Task: estimate the DFT (r2SCAN) result for (Y, Ga)-codoped Hf0.5Zr0.5O2 in the antipolar Pbca structure (3.12% and 3.12% cation substitution, respectively, with compensating vacancies at 1.56% of O sites) (zero stress, one Hf15Zr15YGaO63 special quasirandom structure (SQS)) (remark: not checked against measurements).
Answer: energy relative to the polar orthorhombic Pca2_1 phase -10.7 meV per formula unit

Task: estimate the DFT (PBEsol) result for antipolar HfO2 (Pbca, No. 61) with 6.25% N occupancy of the anion positions and 3.12% of the O positions unoccupied to compensate (relaxed lattice, Hf32O58N4 simulation cell) (remark: not checked against measurements).
Answer: energy relative to the polar orthorhombic Pca2_1 phase -1.6 meV per formula unit

Q: What does DFT (r2SCAN) give for P42/nmc tetragonal Hf0.5Zr0.5O2:(V,N), V on 12.5% of cation sites, N on 6.25% of anion sites (zero stress, one Hf14Zr14V4O60N4 special quasirandom structure (SQS)) (remark: the same calculation in r2SCAN+rVV10 missed its lab check; the tetragonal cell is distorted, and is tetragonal only on average)?
A: The energy relative to the polar orthorhombic Pca2_1 phase is 4.8 meV per formula unit.

Task: estimate the HSE06 on r²SCAN+rVV10 geometries result for Ta-doped monoclinic ZrO2 (P21/c) with 12.5% of cation sites doped and charge-compensating cation vacancies on 3.12% of cation sites (zero stress, one Zr27Ta4O64 special quasirandom structure (SQS)) (remark: not checked against measurements).
Answer: energy relative to the polar orthorhombic Pca2_1 phase -63.7 meV per formula unit

Task: estimate the r²SCAN+rVV10 result for Ce-substituted ZrO2 with the tetragonal P42/nmc structure and an Ce cation fraction of 6.25% (zero stress, one Zr30Ce2O64 special quasirandom structure (SQS)) (remark: this method missed its lab check).
Answer: energy relative to the polar orthorhombic Pca2_1 phase 16.4 meV per formula unit

Task: estimate the DFT (r2SCAN) result for monoclinic Hf0.5Zr0.5O2, space group P21/c, with Te substituted on 3.12% of the cation sublattice (zero stress, one Zr16Hf15TeO64 special quasirandom structure (SQS)) (remark: not checked against measurements).
Answer: energy relative to the polar orthorhombic Pca2_1 phase -56.9 meV per formula unit

Task: estimate the DFT-LDA result for P42/nmc tetragonal ZrO2 containing 6.25% lanthanum and 6.25% tantalum on the metal sites (zero stress, one Zr28La2Ta2O64 special quasirandom structure (SQS)) (remark: the same calculation in r2SCAN+rVV10 missed its lab check).
Answer: energy relative to the polar orthorhombic Pca2_1 phase -5.8 meV per formula unit

Q: What does DFT (PBEsol) give for antipolar Hf0.5Zr0.5O2 (Pbca, No. 61) with 9.38% N occupancy of the anion positions and 4.69% of the O positions unoccupied to compensate (zero stress, one Hf16Zr16O55N6 special quasirandom structure (SQS)) (remark: not checked against measurements; a more distorted form of the stress-free polar phase is lower)?
A: The energy relative to the polar orthorhombic Pca2_1 phase is -16.4 meV per formula unit.